Computed values

Compound, Case, Functional, Remark, Result
amorphous InGaZnO4 (cooled at 3 K/ps), nearest metal to an H on metal at interstitial H (charge -1), HSE06 on r²SCAN geometries, such values missed their lab check; a learned potential made the glass; some sites include a lasting rearrangement of the glass; most sites probably have a lower form, "⁶⁷Zn QCC magnitude (C_Q), avg. of 16 sites where the metal is Zn 20.6 MHz; 16-site minimum of the magnitude of C_Q = eQV_zz/h for Zn-67 where the atom in question is Zn 6.0 MHz; unsigned ⁶⁷Zn QCC (C_Q), max. over 16 Zn sites 37.5 MHz; ⁶⁷Zn C_Q magnitude std. dev. (1σ, 16 Zn sites) 10.1 MHz; average absolute quadrupolar coupling constant C_Q of Zn-67, 6 sites bonded to 4 O and 1 H 20.8 MHz"
"amorphous multicomponent oxide with In, Ga and Zn cations in a mole ratio of 1:3:6", metal atom (of those within 4 Å) whose 1s level changes most at interstitial H (charge +1), DFT-r2SCAN, such values missed their lab check; a learned potential made the glass; some sites aren't minima in HSE06; some sites include a lasting rearrangement of the glass, "⁶⁷Zn NQCC magnitude abs(C_Q), averaged over the 3 sites where it is bonded to 5 O 15.2 MHz"